When ZrGaSn₂ (No. 139) is calculated with PET-OMAD-S (machine-learned potential), the elastic modulus C44 is 18.84 GPa, the isotropic Poisson ratio (VRH) is 0.351, the aggregate compressional wave velocity VP is 3.978 km/s, the vt (polycrystal) is 1.908 km/s and the Debye temperature ΘD from the average sound velocity is 232.3 K.
We ran MACE-MPA-0 (machine-learned potential) on HfNb₅MoN₇ (No. 107) (remark: without LO-TO splitting) and found that its ω_max(Γ) is 553 cm⁻¹.